Simulation summary

| crystal | space group | system | theory | result |
|---|---|---|---|---|
| rhombohedral InAsF6 | No. 148 | - | r²SCAN+rVV10 | pressure coefficient of the mean refractive index 27.31 10⁻³ per GPa; max. stress optical coefficient (SOC) 16.1 per TPa; maximum acousto-optic figure of merit M2 for longitudinal waves 31.62 10⁻¹⁵ s³/kg; highest value of the Brillouin figure n⁷p²/(ρv) 321 10⁻⁹ m² s/kg |
| tetragonal K3SrNiGe | No. 129 | - | DFT (r2SCAN) | magnetic moment per atom 0.00 μB/atom |
| SnTeF6 | Fdd2 | - | a learned potential, harmonic, on a structure that the potential relaxed and DFT didn't | wavenumber of the lowest-lying q = 0 optical phonon computed with an ML potential (negative for an unstable mode) -54 cm^-1; MLIP highest zone-center phonon frequency without the non-analytical correction 681 cm^-1; lowest phonon frequency at cell-doubling wavevectors from a machine-learning potential (negative if imaginary) -36 cm^-1; MLIP minimum phonon frequency ω_min (negative if imaginary, otherwise 0) -54 cm^-1; maximum phonon frequency (machine-learning potential) 688 cm^-1 |
| TlVO2(SeO3) | Pna21 | - | DFT (r2SCAN) | formation energy -1.61 eV/atom |
| Cs3Bi2Br9 | P-3m1 | - | HSE06+D3 | formation energy -1.38 eV/atom |
| rhombohedral BaGe(BO3)2 | No. 148 | - | DFT (r2SCAN) | magnetic moment per atom 0.00 μB/atom |
| tetragonal AuAlI4Br2 | No. 140 | - | r²SCAN+rVV10 | formation energy -0.25 eV/atom |
| hexagonal KHf3Bi5 | No. 191 | no spin | r²SCAN+rVV10 | crystallographic density Dx 9.40 g/cm^3; cohesive energy Ec 4.02 eV/atom; N(EF) 0.486 per eV per atom |